r2SCAN predicts that a La dopant on a Zr site complexed with H at an interstitial site (La$_{\mathrm{Zr}}$–H$_{\mathrm{i}}$) in ordered Hf$_{0.5}$Zr$_{0.5}$O$_2$ (Pc) (ferroelectric orthorhombic phase with alternating (001) planes of Hf and Zr, q = -2) (remark: such values missed their lab check) has an initial-state O 1s binding-energy shift from the perfect crystal (one atom 3.1 Å from the defect's centre, the higher in value of 2 sorts there) of -0.16 eV, an initial-state O 1s binding-energy shift from the perfect crystal (one atom 3.3 Å from the defect's centre, the 3rd highest in value of 3 sorts there) of -0.49 eV, an initial-state O 1s binding-energy shift from the perfect crystal (one atom 3.3 Å from the defect's centre, the 2nd highest in value of 3 sorts there) of -0.43 eV, an initial-state O 1s binding-energy shift from the perfect crystal (one atom 3.3 Å from the defect's centre, the highest in value of 3 sorts there) of -0.33 eV, an initial-state O 1s binding-energy shift from the perfect crystal (one atom 3.4 Å from the defect's centre) of -0.11 eV and an initial-state O 1s binding-energy shift from the perfect crystal (one atom 3.5 Å from the defect's centre) of -0.55 eV.